First-principles data

rev-vdW-DF2 predicts that NH₂ on Ru(10-11) (remark: this method missed its lab check) has a formation energy w.r.t. NH₃(g) + H₂(g) of -1.01 eV.
rev-vdW-DF2 predicts that SiH adsorbed on Mo(111) (remark: this method missed its lab check) has a formation energy w.r.t. SiH₄(g) + H₂(g) of -2.01 eV.